{"formula": "Sc6CSe2", "sg": "P21/c", "xc": "r²SCAN", "ρλ along the worst axis [×10⁻¹⁶ Ω m²]": 39.6, "current spin polarization [%]": 6}
{"formula": "Y-Ag-Zn compound YAg3Zn", "sg": "P21/m, No. 11", "xc": "r²SCAN", "ρλ along the worst axis [×10⁻¹⁶ Ω m²]": 27.9}
{"formula": "CaCuAs2 (calcium copper arsenide)", "sg": "Cmcm, No. 63", "xc": "r²SCAN", "ρλ along the worst axis [×10⁻¹⁶ Ω m²]": 127}
{"formula": "YFe2AlC (yttrium iron aluminum carbide)", "sg": "Cmcm, No. 63", "xc": "r²SCAN", "ρλ along the worst axis [×10⁻¹⁶ Ω m²]": 70.9}
{"formula": "V-Mo-Cr compound V6Mo3Cr", "sg": "P21/m, No. 11", "xc": "r²SCAN", "ρλ along the worst axis [×10⁻¹⁶ Ω m²]": 11.8, "current spin polarization [%]": 18}
{"formula": "Y6CuZn5", "sg": "Cmmm", "xc": "r²SCAN", "ρλ along the worst axis [×10⁻¹⁶ Ω m²]": 15.5}
{"formula": "Pt-Cu-Ga compound Pt6CuGa", "sg": "P4/mmm, No. 123", "xc": "r²SCAN", "ρλ along the worst axis [×10⁻¹⁶ Ω m²]": 7.15}
{"formula": "Ba-Ga-Pb compound Ba3Ga2Pb2", "sg": "Immm, No. 71", "xc": "r²SCAN", "ρλ along the worst axis [×10⁻¹⁶ Ω m²]": 267}
{"formula": "CoSeI", "sg": "Pmmn, No. 59", "xc": "r²SCAN+rVV10", "ρλ along the worst axis [×10⁻¹⁶ Ω m²]": 214, "current spin polarization [%]": 55}
{"formula": "CaLaCo4Si2 (calcium lanthanum cobalt silicide)", "sg": "P-6m2, No. 187", "xc": "r²SCAN", "ρλ along the worst axis [×10⁻¹⁶ Ω m²]": 46.8}
{"formula": "Pd8Sb2As", "sg": "C2/m, No. 12", "xc": "r²SCAN", "ρλ along the worst axis [×10⁻¹⁶ Ω m²]": 31.2}
{"formula": "Pd-Cu-Zn compound PdCu2Zn2", "sg": "Immm, No. 71", "xc": "r²SCAN", "ρλ along the worst axis [×10⁻¹⁶ Ω m²]": 9.80}
{"formula": "La-Sc-Mg compound La2Sc2Mg15", "sg": "R-3m, No. 166", "xc": "r²SCAN", "ρλ along the worst axis [×10⁻¹⁶ Ω m²]": 27.7, "current spin polarization [%]": -13}
{"formula": "Ti-Co-Pt-Cu compound TiCoPtCu", "sg": "Pmmm, No. 47", "xc": "r²SCAN", "ρλ along the worst axis [×10⁻¹⁶ Ω m²]": 37.6}
{"formula": "TiNiC (titanium nickel carbide)", "sg": "P-62m, No. 189", "xc": "r²SCAN", "ρλ along the worst axis [×10⁻¹⁶ Ω m²]": 55.6}
{"formula": "ZrTi3As2 (zirconium titanium arsenide)", "sg": "I4mm, No. 107", "xc": "r²SCAN", "ρλ along the worst axis [×10⁻¹⁶ Ω m²]": 44.3}
{"formula": "Zr2BeP (zirconium beryllium phosphide)", "sg": "P21/m, No. 11", "xc": "r²SCAN", "ρλ along the worst axis [×10⁻¹⁶ Ω m²]": 28.0}
{"formula": "La3Ga2Ge3", "sg": "Cmcm", "xc": "r²SCAN", "ρλ along the worst axis [×10⁻¹⁶ Ω m²]": 37.0}
{"formula": "Sc-Fe-Bi compound Sc8FeBi2", "sg": "Immm, No. 71", "xc": "r²SCAN", "ρλ along the worst axis [×10⁻¹⁶ Ω m²]": 41.9}
{"formula": "Mg-Ti-Ir compound Mg2TiIr2", "sg": "Cmmm, No. 65", "xc": "r²SCAN", "ρλ along the worst axis [×10⁻¹⁶ Ω m²]": 30.6}
{"formula": "EuAg2Zn3", "sg": "P6/mmm", "xc": "r²SCAN", "ρλ along the worst axis [×10⁻¹⁶ Ω m²]": 12.3, "current spin polarization [%]": -21}
{"formula": "Ni2Fe3Ti(PO4)6", "sg": "R3, No. 146", "xc": "r²SCAN+U", "ρλ along the worst axis [×10⁻¹⁶ Ω m²]": 158, "current spin polarization [%]": 31}
{"formula": "Sr-Au-Zn compound SrAu6Zn3", "sg": "P21/c, No. 14", "xc": "r²SCAN", "ρλ along the worst axis [×10⁻¹⁶ Ω m²]": 21.1}
{"formula": "V3SiC2", "sg": "P63/mmc, No. 194", "xc": "r²SCAN", "ρλ along the worst axis [×10⁻¹⁶ Ω m²]": 19.1}